Within r2SCAN, a near-interface V_O–H defect in the m-HfO₂(001)/a-SiO₂ stack (d = 1.5 Å from interface 1 into m-HfO₂) (remark: one site in one model; the defect moves or rebonds away from this site; includes a wider rearrangement of the stack; the same calculation in HSE06 missed its lab check) is found to have a height of the +1/-1 charge-state transition level above the valence band maximum of monoclinic HfO₂ of 3.87 eV.